First-principles data

orthorhombic Zn3Ir2La3 (Cmcm, no. 63) / r²SCAN+rVV10 / mass density: 9.27 g/cc / formation energy with respect to competing phases: 31 meV/atom / cohesive energy of the solid: 4.68 eV per atom / DOS at the Fermi level: 0.69 per eV per atom